Simulation summary

compound & space group & system & functional & remark & result \\
\hline
Au2Ag3In2 & C2/m & Cu substituting for Ag (next to 5 Ag, 4 Au and 3 In), 1 in 12 & r²SCAN & - & a-axis length 9.723 angstrom; lattice constant b 3.861 angstrom; unit-cell edge length c 7.006 angstrom; mean distance between the dopant and its 12 nearest neighbours 2.918 angstrom; ΔV$_{atom}$/V$_{atom}$ -0.882 % \\
CdHg$_2$Zn$_2$Se$_5$ (100) & I-4m2, no. 119 & thickness t = 4.2 Å & HISS & doubtful: it includes the strain energy of another functional's geometry & γ$_{surf}$ 0.23 J/m² \\
MgCd$_7$SSe$_7$ & P3m1, no. 156 & gallium-on-cadmium substitution (Ga$_\text{Cd}$) (site 6 of 7), 1 out of 21 & HSE & doubtful: it includes the strain energy of another functional's geometry & ΔE$_{sub}$ 1.17 eV \\
SrYPb6 & Fm-3m & Ga substituting for Pb, 1 in 24 & r²SCAN & - & a-axis length 9.817 angstrom; mean distance between the dopant and its 12 nearest neighbours 3.410 angstrom; ΔV$_{atom}$/V$_{atom}$ -1.105 % \\
BaH$_4$O$_2$Br$_2$ (001) & C2/c, no. 15 & thickness t = 7.6 Å & MACE-MPA-0+D3(BJ) (machine-learned potential) & - & γ$_{surf}$ 0.34 J/m² \\
HfRhNiZn (100) & I-4m2, no. 119 & thickness t = 10.1 Å & r2SCAN+rVV10 & - & DOS near E$_F$ (about ±0.2 eV) 0.523 states/eV per atom \\
YPtAg (010) & Cmcm, no. 63 & thickness t = 9.5 Å & BEEF-vdW & - & DOS near E$_F$ (about ±0.2 eV) 0.470 states/eV per atom \\
lead dioxide (PbO$_2$) & C2/m, no. 12 & (110) surface plane, thickness t = 8.8 Å & HSE & - & calculated minimum vertical band gap 1.437 eV \\
CmPd3 & - & (111) film, about 7 Å thick & r²SCAN & not the ground state & workfunction 3.98 eV \\
PtPdCu6 & P4/mmm & Mn substituting for Pd, 1 in 4 & GGA-PBEsol & - & DOS near E$_F$ (about ±0.4 eV) 0.401 states/eV per atom; degree of spin polarisation around E$_F$ -11.43 %; net magnetic moment of the simulation cell (spin only) 4.544 Bohr magnetons; max. atomic spin moment m$_s$ 3.755 Bohr magnetons \\
SrTcO$_3$ & Imma, no. 74 & neutral interstitial hydrogen atom (H$_\text{i}$), simulation box of 30 atoms & TASK & - & DOS near E$_F$ (about ±0.4 eV) 0.548 states/eV per atom \\
Ag2Cr2SnS6 & C2/m & - & HSE & - & total magnetic moment per atom 0.55 μB/atom \\